Computed values

r2SCAN gives the Ni$_{3}$GaSn$_{2}$(10$\bar{1}$0) surface [#191] (ISPIN = 1) an E$_{surf}$ of 1.2 J/m².
r2SCAN gives the SrPdAs(0001) surface [#194] an E$_{surf}$ of 1.1 J/m².
r2SCAN gives the Ni$_{3}$RuGe$_{4}$(10$\bar{1}$) surface [#6] (ISPIN = 1) an E$_{surf}$ of 1.5 J/m².
r2SCAN predicts that the ($\bar{1}$11) surface plane of maximum microcline (KAlSi$_{3}$O$_{8}$) has an E$_{surf}$ of 1.1 J/m².